Calculated properties

DFT (r2SCAN) gives P substituting for Al at the (211) twin boundary in θ-CuAl2 (1.36 solutes per nm² of boundary) (remark: not checked against measurements; may include another fault beside the boundary) a segregation energy from the same sort of site in bulk CuAl2 (negative if bound) at the most stable site of -0.34 eV.